Task: estimate the GGA-PBEsol result for tetragonal YZnGa3 (I4mm, #107).
Answer: theoretical energy band gap 0.00 eV

Q: What does GGA-PBEsol give for Al2CO (R-3m)?
A: The lowest Γ-point phonon frequency excluding acoustic modes (imaginary reported as negative) is 146.5 cm^-1.

Task: estimate the r²SCAN result for CuGa2AsSeS (C2221).
Answer: hole conductivity effective mass (directional harmonic mean) 0.191 m_0, highest phonon frequency at q = 0 for the cell used in the calculation 333.5 cm^-1 and E_mix (ref. CuGa2AsSe2 and CuGa2AsS2, both I-4m2) -0.569 meV/atom

Q: What does GGA-PBEsol give for trigonal Hf2V4CN5 (P3m1, #156)?
A: The lowest Γ-point phonon frequency excluding acoustic modes (imaginary reported as negative) is 91.52 cm^-1.